According to PBEsol, monoclinic Ga2S3 (under 8 GPa pressure) has a static permittivity of 11.2. In experiments on Ga2S3 (γ, F-43m) at ambient pressure, the static permittivity is 7.5 (298 K, infrared reflectivity).

At the PBEsol level, FrYS2 (P63/mmc) shows a static permittivity of 13.0.

According to PBEsol, rhombohedral Ba3Sc4O9 (R-3) (remark: doubtful: the cell's symmetry or starting geometry may have kept it from a lower structure) has a static permittivity of 30.5.

According to PBEsol, monoclinic ordered Mg0.5Zn0.5S (Cm) has a static permittivity of 7.8.

According to LDA, CsInH4 (F-43m) has a static permittivity of 5.6.

According to PBEsol, cubic Fr3CsAt4 (Im-3m) has a static permittivity of 8.2.

According to r²SCAN, monoclinic ordered Sc0.4In0.2Al0.4N (C2/m) (under biaxial strain of -1% in the (001) plane) has a static permittivity of 37.0.

According to r²SCAN, monoclinic ordered Sr0.2Ca0.8O (C2/m) has a static permittivity of 15.4.

According to PBEsol, tetragonal Ca4PbTeSe4 (I4/m) has a static permittivity of 19.0.

At the r²SCAN level, rhombohedral CuGaC4P3N (R3m) shows a static permittivity of 3.9.

According to r2SCAN+D3(BJ)-ATM, rhombohedral Cs4BeAs2 (R-3m) (keeping the Cs4BeP2 lattice) has a static permittivity of 8.0.

At the r2SCAN+D4 level, tetragonal Be2CdZn2Te5 (I-4m2) shows a static permittivity of 9.7.

According to PBEsol, tetragonal In2Al5P7 (I-4m2) has a static permittivity of 11.4.

According to PBEsol, orthorhombic Si2CN4 (Aea2) (under biaxial strain of -0.5% in the (001) plane) has a static permittivity of 6.7.

According to PBEsol, orthorhombic Al2BAs2Sb (Imm2) has a static permittivity of 12.6.

At the r²SCAN level, triclinic ordered NaTa0.5Nb2.5O8 (P1) shows a static permittivity of 25.1.

According to PBEsol, Sr4TiSnO8 (C2/m) has a static permittivity of 26.7.

At the r²SCAN level, tetragonal Na2CdSnSe4 (I-4) shows a static permittivity of 7.9.

According to r²SCAN, rhombohedral ScBiS3 (R3c) has a static permittivity of 39.4.

According to PBEsol, cubic LiLuPdSn (F-43m) (remark: doubtful) has a static permittivity of 26.6.

At the r²SCAN level, triclinic ordered Sc0.5Ga0.5N (P1) shows a static permittivity of 11.6.

At the PBEsol level, monoclinic Sr2Ca2Mg2P2BiSb (Cm) (remark: doubtful) shows a static permittivity of 16.9.

At the r²SCAN level, CaZn4Se4Te (Imm2) (+3% shear strain between [100] and [010]) shows a static permittivity of 9.7.

According to PBEsol, ZnIn2SnO6 (R3) (+2.4% uniaxial strain along [0001]) (remark: doubtful) has a static permittivity of 15.0.